Calculated properties

Cu4SiP11(001) slab (P-4)
functional: DFT (r2SCAN)
surface energy γ: 0.78 J m-2

W18CS35(01-12) slab (P3m1)
functional: r2SCAN+rVV10
remark: may be polar
surface energy γ: 1.09 J m-2

Lu2Si2O7(111) slab (C2/m)
functional: r2SCAN+rVV10
surface energy γ: 1.56 J m-2

Ru4ZnAl2Sn(110) slab (P4/mmm)
functional: r2SCAN+rVV10
surface energy γ: 2.57 J m-2

KLi2VTe4 (I-42m), (001) surface
functional: r2SCAN+rVV10
remark: perhaps lowered by a distortion
surface energy γ: 0.29 J m-2

Ho7Pt3(0001) slab (P63mc)
functional: DFT (r2SCAN)
surface energy γ: 1.10 J m-2

BaLa2Te4(321) slab (I-42d)
functional: r2SCAN+rVV10
surface energy γ: 0.64 J m-2

IrCd4(110) slab (Im-3m)
functional: DFT (r2SCAN)
surface energy γ: 0.87 J m-2